First-principles data

Within RPBE, O on S's site next to W on Mo's site in 2H-MoS2 (P63/mmc) (2H polytype, at the measured lattice, charge 0, Cs symmetry) is found to have an O–W bond length at the defect of 2.057 Å.
Within r2SCAN+rVV10, an O atom (bonded to W; one of 2 alike) of gaseous dichlorodioxotungsten (WO2Cl2) (isolated molecule) is found to have an O–W bond length of 1.70 Å.